Simulation summary

Calculations on the reaction [C6H6N]* + MoCl5 → Cl* + [C6H6N]MoCl4 at a full inhibitor layer of aniline (bound by aniline + OH* → C6H6N* + H2O; 4.6 per nm²) on hydroxyl-covered (-111) face of monoclinic-phase HfO<sub>2</sub> with 2.3 singly coordinated and 2.3 bridging OH species per nm² (1.31 nm² surface unit cell, gas-phase pressure of 10 Pa) with transition-state theory on HSE06-D3(BJ)//r2SCAN+rVV10 (remark: not checked against measurements; a higher saddle may lie on the way; an unconfirmed saddle; with estimated vibrations) yield a base-10 logarithm of the per-site net rate in s⁻¹ at 250 °C, assuming no competing reactions of -20.6, a base-10 logarithm of the per-site net rate in s⁻¹ at 400 °C, assuming no competing reactions of -16.2 and a base-10 logarithm of the per-site net rate in s⁻¹ at 550 °C, assuming no competing reactions of -13.3.

Calculations on the reaction Mo(C6H6)(C6H6·H)* + H2 → Mo(C6H6·H)(H2)* + C6H6 (with the co-reactant's H-H bond parted) on methylated amorphous SiO2 (a model of SiOCH), with 2.8 Si-CH3 and 1.4 OH per nm², carrying the product of O-H* + Mo(C6H6)2 → O-Mo(C6H6)(C6H6·H)* (1.45 nm² surface unit cell, gas-phase pressure of 10 Pa) with transition-state theory on optB88-vdW//r2SCAN+rVV10 (remark: not checked against measurements; a lower path may exist; one patch of a glass that a learned potential made; the adsorbed product is no minimum; the slab may have a lower form) yield a base-10 logarithm of the per-site net rate in s⁻¹ at 150 °C, assuming no competing reactions of -5.4, a base-10 logarithm of the per-site net rate in s⁻¹ at 250 °C, assuming no competing reactions of -3.7, a base-10 logarithm of the per-site net rate in s⁻¹ at 350 °C, assuming no competing reactions of -2.5 and a base-10 logarithm of the per-site net rate in s⁻¹ at 450 °C, assuming no competing reactions of -1.6.

With transition-state theory on r2SCAN+rVV10, we obtain for the reaction Mo(CO)6 → Mo(CO)5* + CO* at a full inhibitor layer of aniline (bound by aniline → C6H6N* + ½ H2; 2.7 per nm²), less one molecule per cell, on bare W(110) slab (1.48 nm² surface unit cell, gas-phase pressure of 10 Pa) (remark: not checked against measurements; an upper limit; other bonds change too; with estimated vibrations) a base-10 logarithm of the per-site net rate in s⁻¹ at 150 °C, assuming no competing reactions of 4.2, a base-10 logarithm of the per-site net rate in s⁻¹ at 250 °C, assuming no competing reactions of 4.2 and a base-10 logarithm of the per-site net rate in s⁻¹ at 350 °C, assuming no competing reactions of 4.1.

With transition-state theory on optB88-vdW//r2SCAN+rVV10, we obtain for the reaction RuO4 → RuO3* + O* at a full inhibitor layer of butyltrihydroxysilane (bound by Si(nBu)(OH)3 → SiC4H11O3* + ½ H2; 5.4 per nm²), less one molecule per cell, on bare Cu(111) slab (1.48 nm² surface unit cell, gas-phase pressure of 10 Pa) (remark: not checked against measurements; from a constrained structure, not a true saddle; the inhibitors move aside, over an unknown barrier; the rate leaves out the wait in a deeper state, so may be far too fast; the reference layer relaxed to a lower form; the top may be a constrained point on the way into the layer; with estimated vibrations) a base-10 logarithm of the per-site net rate in s⁻¹ at 150 °C, assuming no competing reactions of 0.5, a base-10 logarithm of the per-site net rate in s⁻¹ at 250 °C, assuming no competing reactions of -1.9 and a base-10 logarithm of the per-site net rate in s⁻¹ at 350 °C, assuming no competing reactions of -3.5.

With transition-state theory on r2SCAN+rVV10, we obtain for the reaction [C12H28NSi]* + Ru(EtCp)2 → EtCp* + [C12H28NSi]Ru(EtCp)* (Ru(EtCp)2 = bis(ethylcyclopentadienyl)ruthenium) at a full inhibitor layer of (dimethylamino)dimethyl(octyl)silane (bound by SiMe2(nOct)(NMe2) → SiC12H28N* + ½ H2; 1.9 per nm²), less one molecule per cell, on bare Ru(0001) slab (1.57 nm² surface unit cell, gas-phase pressure of 10 Pa) (remark: not checked against measurements; a structure isn't fully relaxed; from a constrained structure, not a true saddle; the final products' energy is unknown; the reference layer relaxed to a lower form; with estimated vibrations) a base-10 logarithm of the per-site net rate in s⁻¹ at 150 °C, assuming no competing reactions of -35.9, a base-10 logarithm of the per-site net rate in s⁻¹ at 250 °C, assuming no competing reactions of -28.6 and a base-10 logarithm of the per-site net rate in s⁻¹ at 350 °C, assuming no competing reactions of -24.2.

Calculations on the reaction Ru(tmm)(CO)3 → Ru(tmm)(CO)2* + CO* (Ru(tmm)(CO)3 = tricarbonyl(trimethylenemethane)ruthenium) at a full inhibitor layer of CF3C2H4SH (bound by CF3C2H4SH → C3H4SF3* + ½ H2; 5.6 per nm²), less one molecule per cell, on pristine TiN(100) (1.78 nm² surface unit cell, gas-phase pressure of 10 Pa) with transition-state theory on r2SCAN+rVV10 (remark: not checked against measurements; a structure isn't fully relaxed; from a constrained structure, not a true saddle; its electronic state is in doubt; the final products' energy is unknown; with estimated vibrations) yield a base-10 logarithm of the per-site net rate in s⁻¹ at 150 °C, assuming no competing reactions of -30.5, a base-10 logarithm of the per-site net rate in s⁻¹ at 250 °C, assuming no competing reactions of -25.2 and a base-10 logarithm of the per-site net rate in s⁻¹ at 350 °C, assuming no competing reactions of -21.5.